Computed values

At the r²SCAN+rVV10 level, a B atom (bonded to 3 F, and to N of the surface) of intact adsorbed BF3 on bare GaN(10-10) (coverage 1.01 per nm²) (remark: partly dissociated, with a bond stretched by over 18%) shows a shortest B–F bond length of 1.36 Å, a longest B-F bond distance of 1.56 Å, a B–N bond length to the surface of 1.55 Å and a perpendicular height above the outermost heavy atom of the adsorbate-free substrate of 1.5 Å.

According to DFT-r2SCAN, a Te_{O} center in alpha-Al₂O₃ in R-3c (total spin moment of 1 μB in the -1 charge state and 0 μB in the -2 charge state) (remark: one charge is never the lowest (negative U); such energies were too low in their lab check) has a vertical photoionization energy for electron emission from charge state -2 of 1.96 eV and a vertical emission energy for radiative capture of a hole by the defect in charge state -2 of 5.20 eV.

According to r²SCAN+rVV10 + harmonic transition-state theory on rescaled r²SCAN geometries and vibrations, Iᵢ migration in orthorhombic RhSi in Pnma (kick-out configuration with I in place of Si at the energy minimum, transport along the fastest axis [010], HI/H₂ atmosphere with 1 bar of each gas, hypothetical dilute solution with no compound forming) (remark: not checked against measurements; the lowest interstitial has a host atom off its site, which may take a high barrier to reach; the small cell strains the interstitial, raising its energy; the small cell strains the saddle, raising its energy; one saddle of the network is mostly a move of host atoms, with an assumed prefactor; a lower path may have been missed) has a log₁₀[Φ/(atoms m⁻¹ s⁻¹)] at 100 °C of -103.4, a log₁₀[Φ/(atoms m⁻¹ s⁻¹)] at 400 °C of -50.0 and a log₁₀[Φ/(atoms m⁻¹ s⁻¹)] at 800 °C of -25.2.

At the DFT-r2SCAN level, O interstitial in amorphous In-Zn-O (In:Zn = 1:1) (site hosting a peroxo group at defect charge 0, one O having Zn neighbors at 1.96 and 2.09 Å, its partner Zn at 2.06 Å and In at 2.13 Å) (remark: a learned potential made the glass; not checked against measurements, and a related check on crystals missed; the RPA puts such levels lower in energy; one site in one model) shows an E_c − ε(0/2−) of 0.35 eV.

At the LAK on r²SCAN geometries level, a hydroxyl's O at an O vacancy holding two H (charge +2) in amorphous Ga-Zn oxide (Ga:Zn = 1:2) (remark: such values missed their lab check; a learned potential made the glass; some sites include a lasting rearrangement of the glass) shows a ¹⁷O C_Q magnitude (mean of 7 sites) of 5.55 MHz, a lower end of the range of ¹⁷O C_Q magnitudes across 7 sites of 4.32 MHz, a maximum magnitude of the ¹⁷O quadrupolar coupling constant C_Q over 7 sites of 6.55 MHz and a standard deviation (1σ) of the magnitude of the ¹⁷O quadrupolar coupling constant C_Q over 7 sites of 0.88 MHz.

At the RPBE on r²SCAN geometries level, solute Be atoms in cubic NiSi₂ in Fm-3m (rich limits from the elemental reference phases or the onset of spontaneous vacancy formation, neglecting secondary compound phases) (remark: the same calculation in r2SCAN missed its lab check; this route is in doubt) shows a Ni-rich equilibrium activation enthalpy of diffusion via V_Si, with its most stable site as the zero of energy of 1.62 eV and a Si-rich equilibrium activation enthalpy of diffusion via V_Si, with its most stable site as the zero of energy of 2.09 eV.

At the r²SCAN on r²SCAN+rVV10 geometries level, a Hf atom (in C6H17HfN3; bonded to 3 N and C, and to 2 O of the surface) of the adsorbed product of the step O-Hf(NMe2)3* + O → O-Hf(NMe2)2(NMeCH2)* + OH (earlier: Hf(NMe2)4 binds at O-H and loses NMe2 as HNMe2) on hydroxylated monoclinic HfO₂(-111) surface (2.3 terminal OH/nm², 2.3 bridging OH/nm²) (at a coverage of 0.76/nm²) (remark: the product may have lower forms) shows a ground-state Bader charge of Hf of 2.40 e, a Q_Bader of Hf (final state, incl. core-hole charge) of 2.41 e, a Hf local magnetic moment (spin part, ground state) of 0.07 μ_B, a Hf local magnetic moment (spin part, with core hole) of 0.16 μ_B and a Bader electron gain ΔN of the adsorbate in response to core ionization (overestimates the transferred charge) of 0.36.

According to r²SCAN on HSE06 geometries, a nearest-neighbor Ca_{Ga}–In_{Ga} pair in β-Ga₂O₃ in C2/m (charge +1, spin 1, on the Ga site with 6 O at a mean 2.00 Å and the Ga site with 6 O at a mean 2.00 Å, about C1 symmetry, nucleus: In with 6 O at 2.07 to 2.22 Å, part of the defect, 3.76 Å from the atom with the most spin) has an e²Qq/h of ¹¹⁵In of 121 MHz and a N↑ − N↓ in the atom's Voronoi cell of 0.000 electrons.